crystal & symmetry & method & modulus of rigidity [GPa] & Young's modulus [GPa] \\
\hline
Pd$_{3}$P$_{4}$S$_{2}$ & P2$_{1}$/c & r²SCAN+rVV10 & 34 & 89 \\
NaAgGa$_{2}$Te$_{4}$ & I$\bar{4}$2m & r²SCAN+rVV10 & 9 & 25 \\
Ca4SnTe5 & I4/m & r²SCAN+rVV10 & 26 & 66 \\
Sm$_{2}$GeO$_{5}$ & Pnma & r2SCAN meta-GGA & 69 & 179 \\